Computed values

We ran r²SCAN on Mn2Pd6Sb [C2/m] and found that its largest spin moment within a sphere is 4.11 μB. When SrZnSn<sub>3</sub> [No. 107] is calculated with r²SCAN, the mean Bader charge (Sr) is 1.43 e, the mean Bader charge (Zn) is -0.14 e and the mean Bader charge (Sn) is -0.43 e.